First-principles data

formula; space group; case; method; remark; ⁶⁹Ga isotropic hyperfine coupling [MHz]; ⁶⁹Ga anisotropic hyperfine parameter b (A∥ = a + 2b) [MHz]
wurtzite GaN; P63mc; Li on Ga's site next to P on N's site, charge +1, spin 1/2, about C1 symmetry, nucleus: Ga with 3 N at 1.88 to 1.90 Å, 2.94 Å from the atom with the most spin; HSE; "this charge is never the stable one; the isotropic part lacks core polarization"; -6.13; 7.11